Computed values

compound  space group  case  method  remark  result
tetragonal YPtGe  I4₁md, no. 109  -  DFT-r2SCAN  -  total magnetic moment per atom 0.00 μB/atom
rhombohedral NiPd₆Cu₇  R3̄, no. 148  -  DFT-r2SCAN  the magnetic order is undecided  total magnetic moment per atom 0.07 μB/atom
orthorhombic K₄FeTe₃  Cmc2₁, no. 36  -  DFT-r2SCAN  -  maximum on-site magnetic moment 3.43 μ_B; volume magnetization μ_0M 0.00 T; min(E_non-FM) − E_FM -9 meV per magnetic atom
orthorhombic K₃MoN₃  Cmcm, no. 63  -  SCAN  -  theoretical density 3.10 g cm⁻³
Cs2TlFeF6  Fm-3m  -  r²SCAN+U  -  maximum on-site magnetic moment 4.08 μ_B; volume magnetization μ_0M 0.00 T; min(E_non-FM) − E_FM -4 meV per magnetic atom
monoclinic Ba₅C₂F₂  C2/m, no. 12  -  DFT-r2SCAN  -  theoretical density 4.15 g cm⁻³; energy of cohesion 4.33 eV atom⁻¹; electronic density of states at the Fermi level N(E_F) 0.33 per eV per atom
monoclinic Fe₁₁O₁₆  Pm, no. 6  -  r²SCAN+U  -  K_0 154 GPa
hexagonal CuCrTiO₄  P6₃, no. 173  -  r²SCAN+U  the magnetic order is undecided  total magnetic moment per atom 0.00 μB/atom
orthorhombic ErCrCoSi₂  Cmme, no. 67  -  DFT-r2SCAN  -  theoretical density 7.18 g cm⁻³; energy above the convex hull of competing phases 63 meV/atom; electronic density of states at the Fermi level N(E_F) 0.38 per eV per atom
orthorhombic copper metasilicate  Pmma, no. 51  double counting: following, bands: r2scan, kelvin: 600  r²SCAN+DMFT at 600 K, paramagnetic  -  DMFT long-time local moment along one axis in the paramagnetic state, maximum over sites 0.87 μ_B; highest DMFT-calculated instantaneous local moment along the quantization axis 0.94 μ_B
trigonal V₂MoS₆  P3m1, no. 156  -  r²SCAN+rVV10  -  theoretical density 4.05 g cm⁻³; energy above the convex hull of competing phases 24 meV/atom; energy of cohesion 4.83 eV atom⁻¹; electronic density of states at the Fermi level N(E_F) 0.18 per eV per atom
Hf3Au8In13  R3m  -  DFT-r2SCAN  -  total magnetic moment per atom 0.00 μB/atom